A neutral vacancy on the Ca sublattice (V_Ca) (2-fold site) in IrCa4 [Pm-3m] (40 atoms per supercell) was studied in DFT (PBEsol), where its mean density of states in a window of roughly ±0.4 eV centred on EF equals 0.646 states/eV per atom.
Within r2SCAN+SOC, the (010) surface of AuV [P21/m] (4.1 Å thick film) is found to have a γ_surf of 1.67 J m-2.
The (100) surface of RhScLaSi2 [I-4m2] (6.2 Å thick film) was studied in DFT (PBEsol), where its vacuum work function equals 3.66 eV.
Within DFT (PBEsol), Sb substituting for Sn in SrIr2GaSn [Cmme] (1 in 6) is found to have a mean density of states in a window of roughly ±0.4 eV centred on EF of 0.447 states/eV per atom.
Within SevenNet-l3i5+D3(BJ) (machine-learned potential), a neutral Ca-on-Sr antisite defect (Ca_Sr) in CaSr3O4 [Pm-3m] (32-atom simulation cell, with respect to the elemental phases) is found to have a defect formation enthalpy ΔHf of -0.39 eV.
Within r2SCAN meta-GGA, the (110) surface of NiPt5Co4 [P4/mmm] (7.5 Å thick film) is found to have an average distance from each atom to its closest neighbor of 2.594 Å, a height difference between the highest and lowest nuclei in the film of 5.708 Å and a shortest interatomic distance of 2.565 Å.
An ultrathin sheet of CdCl2-type cadmium bromide (5 ML) was studied in DFT-LDA, where its computed E_gap equals 2.59 eV. Experiment gives bulk CdBr2 (R-3m) a band gap of 4.5 eV.
Within DFT (PBEsol), the neutral H interstitial (H_i) in W3TaN4 [Pmm2] (32 atoms per supercell) is found to have a mean density of states in a window of roughly ±0.4 eV centred on EF of 0.413 states/eV per atom.
Within HISS, the (100) surface of InCaClBr2 [Cmcm] (8.5 Å thick film) is found to have an ionization potential of 6.37 eV.
Within DFT (PBEsol), GaFe8 [I4/mmm] is found to have a lowest zone-center optical phonon frequency (negative if imaginary) of 112.6 cm^-1.
Pt4Zr3Si4 [Immm] was studied in DFT (PBEsol), where its mean density of states in a window of roughly ±0.4 eV centred on EF equals 0.342 states/eV per atom, its VRH shear modulus G equals 97.30 GPa, its VRH-averaged elastic modulus E equals 251.5 GPa, its Poisson's ratio (Voigt–Reuss–Hill average) equals 0.292, its polycrystalline longitudinal elastic wave velocity vl equals 5.487 km/s and its transverse wave speed cT in a polycrystalline solid equals 2.973 km/s.
A neutral vacancy on the Te sublattice (V_Te) (site 1 of 6) in ZnHg2Cd3Te6 [P1] (36 atoms per supercell) was studied in DFT (PBEsol), where its average outward displacement of the defect's nearest neighbors equals -0.241 Å and its greatest distance moved by any host atom equals 1.128 Å.
Within OFR2, Cu-site Cd (Cd_Cu) in CuRbTe3 [C2/c] (sublattice concentration 1/6) (remark: doubtful: it includes the strain energy of another functional's geometry) is found to have a substitution energy of -0.37 eV.
Within DFT (PBEsol), the (100) surface of calcium tungstate (CaWO4) [I41/amd] (11.0 Å thick film) is found to have an E_vac − E_CBM of 3.31 eV.
Within r2SCAN meta-GGA, Ga-site Si (Si_Ga) (8-fold site) in Ga3Co4Mg [R-3m] (sublattice concentration 1/12) is found to have a mean density of states in a window of roughly ±0.4 eV centred on EF of 0.368 states/eV per atom.
Co3Ni2Cu2 [R3m] was studied in EV93, where its mean density of states in a window of roughly ±0.4 eV centred on EF equals 0.938 states/eV per atom, its spin polarization near the Fermi level equals -66.57 % and its maximum local spin moment equals 1.725 Bohr magnetons.